Simulation summary

At the GFN1-xTB (tight binding) level, NbW3S7Se [P3m1, #156] (-1.5% biaxial strain in the (0001) plane) shows a calculated E_gap of 0.0 eV.
At the r2SCAN+D3(BJ)-ATM+SOC level, C12H12N2Te2 [P-1, #2] (at 1 GPa) shows a calculated E_gap of 1.4 eV.
At the PBEsol level, MnCoFe2 [P4/mmm, #123] (-0.75% uniaxial strain along [001]) shows a density of states within about 0.2 eV of the Fermi energy of 1.142 states/eV per atom, a Fermi-surface average of vF of 2.084 10⁵ m/s, a spin polarization P close to the Fermi level of 6.52 %, a maximum local spin moment of 2.281 μB, a magnetocrystalline anisotropy energy (positive for an easy axis) of 0.001 meV/atom and a uniaxial magnetocrystalline anisotropy constant Ku (positive for easy axis) of 0.019 MJ/m³.
According to r2SCAN+rVV10, TaNi2 [Fd-3m] has a ΔEf of -0.2 eV/atom.
According to r2SCAN, Y2ZnSnO6 [C2/m, #12] has a shortest Y–neighbor distance in the first coordination shell of 2.188 angstrom and a largest Y–ligand distance in the first coordination shell of 2.314 angstrom.
According to SG4, NbRu4Al3 [Cmmm, #65] has a calculated E_gap of 0.0 eV.
According to HLE17, Ga3Al5PAs7 [Pm, #6] has a reciprocal of the direction-averaged inverse hole effective mass of 0.235 mₑ.
At the PBEsol level, HfCo8 [I4/mmm] (spins ferromagnetic) shows an a-axis lattice constant of 7.555 angstrom, a cell parameter along the c axis of 3.562 angstrom, a volumetric mass density of 10.62 g/cm3 and an average nearest-neighbor distance of 2.370 angstrom.
According to optB88-vdW, La2Zn3In5 [C2, #5] (remark: doubtful: it includes the strain energy of another functional's geometry) has a ΔEf of -0.3 eV/atom.
According to HSE06+D3, AlGaTe2 [Cm] (-3% biaxial strain in the (001) plane) has a calculated lowest direct bandgap of 2.293 eV, a reciprocal of the direction-averaged inverse hole effective mass of 0.357 mₑ, a strain energy Es of 16.44 meV/atom and a mean in-plane normal stress in the tension-positive convention of -2.899 GPa.
According to PBEsol, Sr2CuO2ClI [I4mm, #107] has a density of states within about 0.2 eV of the Fermi energy of 0.131 states/eV per atom.
According to HSE06, CrTa4ZrB6 [P2/m, #10] has a density of states within about 0.4 eV of the Fermi energy of 0.195 states/eV per atom.
At the PET-OMat-S (machine-learned potential) level, chalcopyrite CuGaS2 [I-42d, #122] (-0.75% uniaxial strain along [100]) shows a strain energy Es of 0.178 meV/atom and a tension-positive uniaxial stress of -0.415 GPa.
According to HSE12, Pt2PdFe3 [P3m1, #156] has a magnetic moment of 1.8 Bohr magnetons per atom.
According to r2SCAN, CdHg3S4 [Fmm2, #42] has an average volume per atom of 26 Å^3/atom.
At the HSE06 level, Cu4S [P-42_1c, #114] shows a calculated E_gap of 0.0 eV.